First-principles data

r2SCAN run on melt-quenched amorphous InGaZnO4 (quench rate 3 K/ps), O atom (neighbours Zn at 1.97 Å (which has 4 O), Zn at 1.98 Å (4 O), In at 2.22 Å (6 O), In at 2.35 Å (5 O); 2.48 Å from the defect) at an O vacancy holding one H (charge +1; as H on metal; the missing O was bonded to 2 In and 1 Zn; nearest metals Zn at 2.1 Å, In at 2.1 Å, In at 2.1 Å, Ga at 3.0 Å and Zn at 3.5 Å) (remark: such values missed their lab check; a learned potential made the glass) finished: ¹⁷O quadrupolar coupling constant C_Q = -4.22 MHz, electric field gradient asymmetry parameter = 0.67